Computed values

BeTe2 (beryllium telluride) in Pa-3, no. 205 was studied in DFT (PBE) (remark: doubtful), where its shear modulus (VRH average) equals 26.81 GPa, its E_VRH equals 69.02 GPa, its C11 equals 70.73 GPa, its C12 equals 45.68 GPa, its C44 equals 44.37 GPa and its ν_VRH equals 0.287.

half-Heusler CoZrSb (on the lattice of ZrCoBi) was studied in DFT (PBE), where its calculated bandgap equals 1.03 eV.

PbZn5S6 (lead zinc sulfide) in P3m1, no. 156 was studied in PBE+D3, where its formation energy equals -0.80 eV per atom.

GeSi3O8 in P-4, no. 81 (+1% uniaxial strain along [100]) was studied in DFT (PBEsol) (remark: doubtful), where its hole effective mass m_h* harmonically averaged over directions equals 5.091 m0.

Within DFT (PBEsol), HfZr2TiO8 in I-42m (+0.5% uniaxial strain along [110]) is found to have a hole effective mass m_h* harmonically averaged over directions of 1.585 m0, an energy relative to the unstrained structure of -0.023 meV per atom and a uniaxial stress (tension positive) of -0.162 GPa.

Within DFT (PBE), scandium tantalate in P-4m2, no. 115 (remark: doubtful: it includes the strain energy of another functional's geometry) is found to have a formation energy of -3.02 eV per atom.

Within DFT-LDA, manganese selenide in P63/mmc, no. 194 (on the lattice of NiSe) is found to have a net magnetization of 0.86 μB/atom.

Mg2ZnO3 (magnesium zinc oxide) in P-3m1, no. 164 (-2.4% biaxial strain in the (0001) plane, other dimensions held) was studied in GW (G0W0@PBE), where its calculated bandgap equals 5.45 eV.

silver indium tungstate in P2/c, no. 13 (-2.4% biaxial strain in the (001) plane) was studied in r2SCAN meta-GGA, where its energy relative to the unstrained structure equals 8.968 meV per atom and its mean in-plane normal stress in the tension-positive convention equals -4.592 GPa.

Within DFT-LDA, AlB2P3 in P-6m2, no. 187 is found to have a mean density of states in a window of roughly ±0.4 eV centred on E_F of 0.242 states/eV per atom.

Within r2SCAN meta-GGA, HfZrTi2Se8 (hafnium zirconium titanium selenide) in Amm2, no. 38 is found to have a calculated direct gap E_g,dir of 0.246 eV.

Na5Cl4Br in R-3m, no. 166 (-2.25% biaxial strain in the (0001) plane) was studied in DFT (PBEsol), where its static dielectric constant κ equals 5.7.

Within GLLB-SC, rutile SnO2 in P42/mnm (at 4 GPa) is found to have a hole effective mass m_h* harmonically averaged over directions of 1.646 m0.

CaZnFe4O8 in R3m was studied in rigid-ion Morse (force field), where its cell volume per atom equals 10.9 A^3/atom.

Te3MoO12 in Im-3m was studied in DFT (PBE) (remark: doubtful), where its hole effective mass m_h* harmonically averaged over directions equals 1.270 m0.

NaPt3Al intermetallic in P6/mmm, no. 191 (-1% uniaxial strain along [0001]) was studied in TPSS (remark: doubtful), where its mean density of states in a window of roughly ±0.2 eV centred on E_F equals 0.330 states/eV per atom.